First-principles data

hybrid DFT (HSE06) gives hexagonal Ti3Pt3Ge2Si (P-62m) a computed band gap of 0.00 eV.
DFT (r2SCAN) predicts that monoclinic Zr8N2O (C2/m) has a volume of 17.5 Å³/atom.
DFT (r2SCAN) predicts that a gold-for-copper substitution (AuCu) (site 3 of 3) in tetragonal AgCu3Zn4 (P4/mmm) (1 out of 12) (remark: doubtful: the k-mesh, or the interpolation on it, may be too coarse) has a lattice constant a of 3.907 Å and a lattice constant c of 7.059 Å.
r2SCAN+D3(BJ) gives tetragonal MgSc5Ir4 (110) (P4/mmm) (8.9 Å thick) a density of states within about 0.2 eV of the Fermi level of 0.692 states/eV per atom.
WC gives tetragonal ZrTiPt2Pd4 (P4/mmm) (remark: doubtful: the average over energy may be far from the value at the Fermi level itself, and can even change the other way) a density of states within about 0.4 eV of the Fermi level of 0.565 states/eV per atom.
hybrid DFT (HSE06) gives the (010) surface of In2PSb (P21/m) (8.3 Å film) (remark: doubtful) a density of states within about 0.2 eV of the Fermi level of 0.349 states/eV per atom.
HSE06+D3(BJ) predicts that monoclinic VTeSe4 (C2/m) has a magnetic moment of 0.17 μB/atom.
rVV10 gives a sheet of HfZr3Se8 (R-3m) (3 layers) a computed smallest direct gap of 0.317 eV.
SevenNet-l3i5 (machine-learned potential) predicts that Bi substituting for Ga (site 1 of 3) in FeGa (R-3m) (1 in 13) has a substitution energy of 2.31 eV.
DFT (r2SCAN) predicts that a neutral francium vacancy defect (VFr) in tetragonal Fr2TaSCl5 (I4mm) (36-atom simulation cell) has a mean outward shift of the defect site's first shell of neighbours of 0.027 Å and a largest shift of a host atom of 0.098 Å.
hybrid DFT (HSE06) gives a cadmium-for-silicon substitution (CdSi) in tetragonal zirconium(IV) silicate (I41/amd) (1 out of 6) (remark: doubtful: it includes the strain energy of another functional's geometry) a substitution energy of 12.03 eV.
DFT (r2SCAN) predicts that the (100) surface of USiS (P4/nmm) (3.7 Å film) (remark: doubtful: it includes the strain energy of another functional's geometry) has a surface energy of 0.96 J/m2.
hybrid DFT (HSE06) predicts that tetragonal NaBGeO4 (100) (I-4) (4.8 Å thick) has a computed band gap of 5.94 eV.
hybrid DFT (HSE06) gives orthorhombic ZnGaNS (Pmc21) a volume of 15.2 Å³/atom.
DFT (r2SCAN) predicts that a neutral tellurium vacancy defect (VTe) in hexagonal cadmium(II) telluride (36-atom simulation cell) has a mean outward shift of the defect site's first shell of neighbours of -0.141 Å and a largest shift of a host atom of 0.947 Å.
DFT (r2SCAN) predicts that a sulfur-for-nitrogen substitution (SN) in rhombohedral Ba6PdN (R-3) (1 out of 4) has a density of states within about 0.4 eV of the Fermi level of 0.958 states/eV per atom.
DFT (r2SCAN) predicts that Hf4TiN5 (I4/m) has a formation energy of -1.88 eV/atom.
DFT (PBEsol) gives Sr3Fe2GaO9 (P-3m1) a density of states within about 0.4 eV of the Fermi level of 0.259 states/eV per atom, a spin polarisation near the Fermi level of -24.03 % and a largest spin moment on one atom of 2.425 μB.
DFT (PBEsol) gives a (10-10) film of V6Au (about 10 Å thick ({541} on the underlying cubic axes), with Nb for the outermost V) a density of states within about 0.2 eV of the Fermi level of 1.099 states/eV per atom.
DFT (PBEsol) predicts that a neutral oxygen vacancy defect (Va_{O}) (site 5 of 5) in orthorhombic TaVO5 (Pmc21) (vs. pure elements, 28 atoms/cell) has a formation energy of 3.15 eV.
HSE12 predicts that Sc substituting for Ca in orthorhombic CaVO3 (Pnma) (1 in 8) has a largest spin moment on one atom of 1.213 μB.
hybrid DFT (HSE06) gives rhombohedral KNa2YBr6 (R3) a volume of 34.0 Å³/atom.
DFT (PBEsol) gives a neutral B vacancy in CaPt3PdB (P6/mmm) (36-atom cell, from the pure elements) a formation energy of 1.18 eV.
DFT-LDA gives Se substituting for P in InAl3N3P (P3m1) (1 in 4) a density of states within about 0.4 eV of the Fermi level of 0.078 states/eV per atom.